With r2SCAN+D3(BJ), we obtain for HfZr2Se3Te2S (space group No. 8) a mean atomic volume of 27.5 Å3/atom. Calculations on NiAgAs (space group F-43m) with DFT-PBEsol yield a mean atomic volume of 15.9 Å3/atom. With PET-OMat-S (machine-learned potential), we obtain for TaFeB (space group Cmcm) (at 8 GPa) a mean atomic volume of 11.1 Å3/atom. With DFT-PBEsol, we obtain for TiNiSi4 (space group F222) a mean atomic volume of 13.0 Å3/atom. With PET-OMat-S (machine-learned potential), we obtain for Cs3K2AuBi2 (space group No. 166) a mean atomic volume of 45.1 Å3/atom. With DFT-PBEsol, we obtain for HgMg3S2Te2 (space group No. 160) a mean atomic volume of 28.0 Å3/atom. With PET-OMAD-S+D3(BJ) (machine-learned potential), we obtain for AlAsSiS (space group P3m1) (+0.5% biaxial strain in the (0001) plane) (remark: doubtful: it relaxed to a cell whose proportions differ from the given one's by over 8%) a mean atomic volume of 20.8 Å3/atom. With DFT-PBEsol, we obtain for Ir3PtCu2Al10 (space group No. 38) a mean atomic volume of 14.0 Å3/atom. With PET-OMat-S (machine-learned potential), we obtain for Sr2LuBiO6 (space group No. 12) (+0.8% equibiaxial strain in (010)) a mean atomic volume of 15.1 Å3/atom. Calculations on Cd4MgHgSe4Te2 (space group No. 25) (at 6 GPa) with DFT (LDA) yield a mean atomic volume of 26.5 Å3/atom. With PET-OMat-S (machine-learned potential), we obtain for Lu3InC (space group No. 221) (+1.6% equibiaxial strain in (110)) a mean atomic volume of 22.4 Å3/atom. With rev-vdW-DF2, we obtain for Ge3Sc2Se3Te3 (space group R3m) (+1.2% biaxial strain in the (0001) plane) a mean atomic volume of 26.6 Å3/atom. Calculations on TiGeO4 (space group I-4) (+0.75% biaxial strain in the (001) plane) with DFT-PBEsol yield a mean atomic volume of 21.3 Å3/atom. With rSCAN, we obtain for Sc2TeN (space group No. 123) a mean atomic volume of 19.0 Å3/atom. Calculations on CdIn7 (space group No. 225) with DFT (LDA) yield a mean atomic volume of 24.0 Å3/atom. Calculations on Al2Hf2O7 (space group No. 12) with r2SCAN+rVV10 yield a mean atomic volume of 12.0 Å3/atom. Calculations on Co5Ni6Al (space group No. 71) with MACE-MPA-0 (machine-learned potential) yield a mean atomic volume of 11.1 Å3/atom. With DFT (r2SCAN), we obtain for Zr2Mo2CrC5 (space group No. 160) (uniaxially strained by -2% along [0001]) a mean atomic volume of 10.9 Å3/atom. With DFT (r2SCAN), we obtain for InZnVF6 (space group No. 149) (NSP calculation) a mean atomic volume of 16.1 Å3/atom. Calculations on Ni2Ag2In5Bi (space group No. 156) with DFT-PBEsol yield a mean atomic volume of 20.6 Å3/atom. With hybrid DFT (HSE06), we obtain for LuSc3O6 (space group R-3) a mean atomic volume of 13.0 Å3/atom. With hybrid DFT (HSE06), we obtain for Mn5Ga2Si (space group No. 139) a mean atomic volume of 16.1 Å3/atom. With DFT-PBEsol, we obtain for CuS2O7 (space group No. 2) a mean atomic volume of 13.7 Å3/atom. Calculations on BaIn6Al2 (space group P4/mmm) with optPBE-vdW yield a mean atomic volume of 28.2 Å3/atom.